1. Ag₁₋ₓHfₓ (x = 0.75) (P6₃/mmc, hexagonal), chemically disordered alloy: r²SCAN formation enthalpy 0.08 eV/atom
2. Sr₃(BO₃)P (P6₃/mmc, hexagonal): r²SCAN formation enthalpy -2.57 eV/atom
3. CuAlₓB₁₋ₓSe₂ (x = 0.893) (I4̄2d, tetragonal), chemically disordered alloy: r²SCAN formation enthalpy -0.68 eV/atom
4. U₄Tc₇Si₆ (Im3̄m, cubic): r²SCAN formation enthalpy -0.60 eV/atom